At the DFT-r2SCAN level, a neutral cobalt monovacancy (V_{Co}) (site 3 of 5) in LaHfCo10 (Pmmm, No. 47) (24-atom cell, μi = μi(pure element)) shows a defect formation energy of 1.45 eV.

According to DFT-PBEsol, the (10-10) surface plane of Zr2Ni4ZnAl (P-3m1, No. 164) (7.0 Å thick) has a computed band gap Eg of 0.00 eV.

According to r2SCAN-L, a neutral chlorine monovacancy (V_{Cl}) (2-fold site) in OsCl4 (Cmmm, No. 65) (30-atom host supercell) has a net μ_spin per cell of 1 Bohr magnetons and a max. atomic spin moment ms of 2.002 Bohr magnetons.

According to DFT-r2SCAN, the (010) surface plane of Ni5Si (Cmmm, No. 65) (10.2 Å thick) has an electronic density of states near the Fermi level (within about 0.2 eV) of 0.857 states/eV per atom and a max. atomic spin moment ms of 0.466 Bohr magnetons.

At the DFT-HSE06 level, the (11-20) surface plane of ordered Cd0.8Hg0.2S0.4Se0.6 (R3m, No. 160) (6.4 Å thick) shows an ionization potential (IP) of 6.17 eV.

At the DFT-PBEsol level, Ag2CuSnTe4 (I-42m, No. 121) shows a V/N of 29.9 Å3/atom.

According to DFT-PBEsol, a cesium atom occupying a potassium lattice site (Cs_{K}) in Fr2KAlCl6 (Fm-3m, No. 225) (sublattice concentration 1/4) has a substitution energy E_sub of 0.37 eV.

According to PET-OMAD-S (machine-learned potential), the (100) surface plane of LaGa3Al (I4mm, No. 107) (9.0 Å thick) has a surface formation energy of 0.53 J/m².

At the OFR2 level, a neutral Ca-on-Sc antisite (site 1 of 2) in CaSc4Se5 (C2/m) (30-atom cell) shows an electronic density of states near the Fermi level (within about 0.4 eV) of 0.464 states/eV per atom.

According to r2SCAN+D3(BJ)-ATM, Bi substituting for Se (site 3 of 3) in Cd5ZnS3Se3 (R3) (1 in 12) has a net μ_spin per cell of 1 Bohr magnetons and a max. atomic spin moment ms of 0.277 Bohr magnetons.

According to DFT-PBEsol, a neutral germanium monovacancy (V_{Ge}) in Cu2MnGeSe4 (Pmn21, No. 31) (32-atom host supercell) has an electronic density of states near the Fermi level (within about 0.4 eV) of 0.383 states/eV per atom, a DOS spin polarization near EF of 61.15 %, a net μ_spin per cell of 16 Bohr magnetons and a max. atomic spin moment ms of 3.823 Bohr magnetons.

At the PET-OMat-S (machine-learned potential) level, an aluminum atom occupying an arsenic lattice site (Al_{As}) in CeNiAs (P-6m2, No. 187) (sublattice concentration 1/8) shows a substitution energy E_sub of 2.00 eV.